HSE06@PBE gives Ba2GaTaO6 [P4/mmm] a computed band-gap energy of 3.1 eV.
DFT (PBE) gives Ni3Ge5As6 [I-43m] a lattice parameter along the a axis of 10.19 Å.